hexagonal close-packed Re by PBEsol => density of states within about 0.2 eV of the Fermi level 0.783 states/eV per atom, Drude plasma energy (mean over directions) 7.736 eV, Drude plasma energy (in the basal plane) 7.115 eV, Drude plasma energy (along c) 8.849 eV, resistivity times mean free path, ρλ (mean over directions) 5.835 10⁻¹⁶ Ω m², resistivity times mean free path, ρλ (in the basal plane) 6.864 10⁻¹⁶ Ω m²
TiNb (space group Pm-3m) by PBEsol => density of states within about 0.2 eV of the Fermi level 1.908 states/eV per atom, mean Fermi velocity 3.943 10⁵ m/s, Drude plasma energy (mean over directions) 7.842 eV, resistivity times mean free path, ρλ (mean over directions) 3.894 10⁻¹⁶ Ω m²
ZrTi2C3 (space group I4/mmm) by PBE => density of states within about 0.2 eV of the Fermi level 0.139 states/eV per atom
TiFe (space group Pm-3m) by r2SCAN => density of states within about 0.2 eV of the Fermi level 0.186 states/eV per atom, mean Fermi velocity 5.906 10⁵ m/s
Cu3Ni (space group P-6m2) by PBEsol => density of states within about 0.2 eV of the Fermi level 0.533 states/eV per atom, mean Fermi velocity 5.258 10⁵ m/s, shear modulus (Hill average) 66.25 GPa, Young's modulus (Hill average) 177.1 GPa, elastic constant C11 287.8 GPa, elastic constant C12 156.1 GPa
AgTi (space group I4_1/amd) by optB88-vdW => density of states within about 0.2 eV of the Fermi level 0.958 states/eV per atom, mean Fermi velocity 2.737 10⁵ m/s, spin polarisation near the Fermi level 41.30 %, largest spin moment on one atom 1.089 μB
W2CSi (space group P-6m2) by LDA => density of states within about 0.2 eV of the Fermi level 0.324 states/eV per atom, mean Fermi velocity 4.879 10⁵ m/s
Ti2PtAl (space group I4/mmm) by PBEsol => density of states within about 0.2 eV of the Fermi level 1.193 states/eV per atom, mean Fermi velocity 3.364 10⁵ m/s, Drude plasma energy (mean over directions) 5.367 eV, Drude plasma energy (in the basal plane) 5.761 eV, Drude plasma energy (along c) 4.477 eV, resistivity times mean free path, ρλ (mean over directions) 6.984 10⁻¹⁶ Ω m²
cubic Mg2Sn, at 1 GPa by PBEsol (remark: doubtful) => density of states within about 0.2 eV of the Fermi level 0.077 states/eV per atom
MgSnP (space group P4/nmm) by PBEsol => density of states within about 0.2 eV of the Fermi level 0.194 states/eV per atom
NaTiS2 (space group R-3m) by LDA => density of states within about 0.2 eV of the Fermi level 0.602 states/eV per atom, mean Fermi velocity 3.184 10⁵ m/s
RuRhAl2 (space group P4/mmm) by PBE => density of states within about 0.2 eV of the Fermi level 0.417 states/eV per atom, mean Fermi velocity 5.524 10⁵ m/s
rocksalt TiC by PBEsol => density of states within about 0.2 eV of the Fermi level 0.150 states/eV per atom, mean Fermi velocity 5.629 10⁵ m/s, shear modulus (Hill average) 190.9 GPa, Young's modulus (Hill average) 463.1 GPa, elastic constant C11 558.5 GPa, elastic constant C12 123.4 GPa [experiment: shear modulus 193.1 GPa, Young's modulus 450 GPa (refractory fibre), C11 500 GPa (cubic, single crystal, 298 K), C12 113 GPa (cubic, single crystal, 298 K)]
rock-salt HfB (space group Fm-3m) by WC => density of states within about 0.2 eV of the Fermi level 0.537 states/eV per atom, mean Fermi velocity 6.909 10⁵ m/s
Ti4CN3 (space group Pm-3m) by r2SCAN => density of states within about 0.2 eV of the Fermi level 0.352 states/eV per atom
B2 MgAu (space group Pm-3m) by PBEsol => density of states within about 0.2 eV of the Fermi level 0.282 states/eV per atom, mean Fermi velocity 13.42 10⁵ m/s, shear modulus (Hill average) 31.97 GPa, Young's modulus (Hill average) 86.02 GPa, elastic constant C11 109.6 GPa, elastic constant C12 84.18 GPa